Computed values

PBEsol gives Fe2Pt3Pd3 (No. 99) a N(E) within ~0.2 eV of E_F of 1.067 states/eV per atom, a near-E_F spin polarization of -40.41 % and a maximum spin magnetic moment on a single atom of 3.220 Bohr magnetons.